Calculations on the band of the bend of GeH bonded to Ge and two Si (2 modes per cell) at the reacting site after the step NH3(g) → NH2* + H* (at the two atoms of one dimer (bare Ge and bare Ge)) on otherwise H-terminated Si(001)-2×1 (simulation cell of 2.4 nm²) with PBEsol (remark: not checked against measurements; the product may have lower forms; rough, from few k-points) yield an infrared intensity (per cell, summed over both in-plane directions) of 570 km/mol.

Calculations on the band of the antisymmetric Zr-Cl stretch of Cl bonded to Zr (one mode per cell) at the reacting site after the step Hf-O-H* + ZrCl4 → Hf-O-ZrCl3* + HCl (earlier: HfCl4 binds at O-H and loses Cl as HCl, then H2O replaces the grafted group's Cl with OH, releasing HCl (three times)) on α-cristobalite SiO2(101) with 4.9 single silanols per nm² (1.6 nm² cell) with rev-vdW-DF2 (remark: not checked against measurements; the product may have lower forms) yield an infrared intensity (per cell, field normal to the surface) of 43 km/mol.

With PBEsol, we obtain for the band of the rock of NH2 bonded to Si (mixed with the bend of NH bonded to two Si; 7 modes per cell) at the reacting site before the step N-MoF5* + NH3 → N-MoF4(NH2)* + HF (earlier: MoF6 binds at N-H and loses F as HF; one surface proton had also moved) on β-Si3N4(0001) with 6.0 NH2 and 6.0 NH per nm² (1.5 nm² cell) (remark: not checked against measurements; less sure, as it couples to atoms that were held) an infrared intensity (per cell, field normal to the surface) of 21 km/mol.